First-principles data

Compound & Symmetry & Method & Formation energy [eV per atom] \\
\hline
NaHf2N3 & P-3m1 & RPA@r²SCAN & -1.56 \\